formula; symmetry; system; method; remark; substitution energy E_sub [eV]
ordered SrZnGe0.5Sn0.5; P-6m2, No. 187; substitutional Si impurity at the Ge site (Si(Ge)), 1 out of 4; DFT (r2SCAN); -; 0.4
MnFe2Al; I4/mmm, No. 139; substitutional In impurity at the Mn site (In(Mn)), 1 out of 8; DFT-PBEsol; -; 1.7
TaSiTe; P4/nmm, No. 129; substitutional I impurity at the Te site (I(Te)), 1 out of 8; N12; doubtful: it includes the strain energy of another functional's geometry; 0.9
CaZr3N4; P63/mmc; Ti substituting for Zr (site 2 of 2), 1 in 18; PET-OMAD-S (machine-learned potential); -; 0.6
Hf2CoGe2; Cmmm, No. 65; substitutional Ni impurity at the Co site (Ni(Co)), 1 out of 6; hybrid DFT (HSE06); doubtful: it includes the strain energy of another functional's geometry; -0.7
wurtzite-stannite Ag2HgSnSe4; -; substitutional Te impurity at the Ag site (Te(Ag)), 1 out of 8; DFT-PBEsol; -; 1.3
Ba3ScRu2O9; P-3m1, No. 164; substitutional K impurity at the Ba site (K(Ba)) (site 1 of 2), 1 out of 6; DFT (r2SCAN); doubtful: it includes the strain energy of another functional's geometry; 2.9
Cd3Zn3Se5Te; Cm; In substituting for Cd (site 2 of 3), 1 in 9; DFT-PBEsol; -; 1.0
M-GdTaO4; -; substitutional Re impurity at the Ta site (Re(Ta)), 1 out of 4; DFT (r2SCAN); -; 5.9
YbCdGe; P31m, No. 157; substitutional In impurity at the Cd site (In(Cd)), 1 out of 9; DFT (r2SCAN); -; 0.4
PdNiGe; P4/nmm, No. 129; substitutional As impurity at the Pd site (As(Pd)), 1 out of 8; PET-OMat-S (machine-learned potential); -; 2.1
TiFe2Al5; I4/mmm, No. 139; substitutional Ga impurity at the Al site (Ga(Al)) (13-fold site), 1 out of 20; MACE-MPA-0 (machine-learned potential); doubtful: it relaxed to a cell whose proportions differ from the given one's by over 8%; 0.3
hexagonal TiB2; -; substitutional Rh impurity at the Ti site (Rh(Ti)), 1 out of 8; DFT (r2SCAN); -; 4.1
1T-VSe2; -; substitutional Sn impurity at the Se site (Sn(Se)), 1 out of 18; rVV10; -; 1.0
LaZnC; C2/m; Al substituting for Zn, 1 in 8; optB88-vdW; doubtful: it includes the strain energy of another functional's geometry; -0.2
In3N2P; P1, No. 1; substitutional Si impurity at the N site (Si(N)) (site 2 of 4), 1 out of 16; DFT-PBEsol; doubtful; 1.2